Calculated properties

- H diffusing along the Σ7 (321) grain boundary with symmetric tilt about [-111] in face-centred cubic Rh: GGA-PBEsol (remark: the same calculation in r2SCAN missed its lab check) excess energy of H on a substitutional site over the most favorable H configuration there 0.90 eV, relative energy of interstitial H, referenced to the most stable H state there 0.00 eV